First-principles data

Within PBEsol, Au2AlSn (space group P-6m2) is found to have a formation energy of -0.25 eV/atom.
Sn2ZrTiO6 (space group I4mm) was studied in PBE (remark: doubtful: it includes the strain energy of another functional's geometry), where its formation energy equals -2.33 eV/atom.
Within PBEsol, TlZn3 (space group Immm) is found to have a formation energy of 0.23 eV/atom.
Ga2Al2SiO8 (space group Cm) was studied in SevenNet-0+D3(BJ) (machine-learned potential), where its formation energy equals -2.56 eV/atom.
A sheet of BiSbTe3 (space group R3m) (1 layer) was studied in PBE+D3(BJ), where its formation energy equals -0.08 eV/atom.
Within PBEsol, CdHgBe2S4 (space group P3m1) is found to have a formation energy of -0.62 eV/atom.
Within PET-OMAD-S+D3(BJ) (machine-learned potential), ScIn2AlN4 (space group Cm) is found to have a formation energy of -0.83 eV/atom.
Within PET-MAD-S 1.6 (machine-learned potential), alpha-germanium selenide (space group Pnma) (remark: doubtful: it includes the strain energy of another functional's geometry) is found to have a formation energy of -0.18 eV/atom. When GeSe (Pnma) is measured, the formation enthalpy is -50.3 kJ/mol (298.15 K).
ReSTe (space group R3m) was studied in PBEsol (remark: doubtful: it includes the strain energy of another functional's geometry), where its formation energy equals -0.09 eV/atom.
A sheet of Ca2CuO2Br2 (space group I4/mmm) (1 layer) was studied in PBE+D3(BJ), where its formation energy equals -2.02 eV/atom.
Re3MoO12 (space group P4/mmm) was studied in PBEsol, where its formation energy equals -1.79 eV/atom.
YTaBr7Cl (space group P1) was studied in SevenNet-l3i5+D3(BJ) (machine-learned potential), where its formation energy equals -1.52 eV/atom.